Calculated properties

r2SCAN shifted to the HSE06 gap run on TcThRbN4 (P21/m) finished: n(589 nm, E ⊥ ab) = 2.29, n (E ∥ b, λ = 589 nm) = 2.39, index of refraction along a at a wavelength of 589 nm = 2.80
r2SCAN+rVV10 shifted to the HSE06 gap run on Li2CsBrCl2 (Cmcm) finished: index of refraction along a at a wavelength of 589 nm = 1.66, n (E ∥ b, λ = 589 nm) = 1.65, refractive index at 589 nm for light polarized along c = 1.67
r2SCAN+rVV10 shifted to the HSE06 gap run on USb2S6 (C2/m) finished: RI at 589 nm (29° from the c axis) = 2.58, n (E ∥ b, λ = 589 nm) = 3.51, index of refraction at 33° to the a-axis for a wavelength of 589 nm = 4.10
r2SCAN+rVV10 shifted to the HSE06 gap run on PaI3Cl (C2/m) finished: RI at 589 nm (6° from the c axis) = 1.89, n (E ∥ b, λ = 589 nm) = 1.95, n(589 nm) nearly ⊥ bc = 2.15
r2SCAN shifted to the HSE06 gap run on Cd2P3I (C2/c) finished: n (E ∥ b, λ = 589 nm) = 3.36, index of refraction at 22° to the a-axis for a wavelength of 589 nm = 3.40, RI at 589 nm (31° from the c axis) = 3.45
r2SCAN+rVV10 shifted to the HSE06 gap run on C12H18CdN10O10P2 (P-1) finished: index of refraction at 19° to the a-axis for a wavelength of 589 nm = 1.53, RI at 589 nm (19° from the c axis) = 1.79, index of refraction at 589 nm along a principal axis tilted 23° from b = 1.95
r2SCAN+rVV10 shifted to the HSE06 gap run on CuSe2Cl (P21/c) finished: RI at 589 nm (38° from the c axis) = 2.97, n (E ∥ b, λ = 589 nm) = 3.53, index of refraction at 11° to the a-axis for a wavelength of 589 nm = 4.31
r2SCAN+rVV10 shifted to the HSE06 gap run on MnMgTe2 (R3m) finished: ordinary refractive index at 589 nm = 2.48, refractive index at 589 nm for light polarized along c = 2.46